Simulation summary

At the DFT (PBE) level, chromium(III) nitride in No. 187 shows a density of states within about 0.2 eV of the Fermi energy of 0.709 states/eV per atom and an avg. Fermi velocity vF of 3.293 10⁵ m/s. At the SevenNet-0 (machine-learned potential) level, Cr₂FeCoO₆ in No. 146 (under biaxial strain of +1% in the (112̄0) plane) shows an average volume per atom of 10.4 Å³ per atom.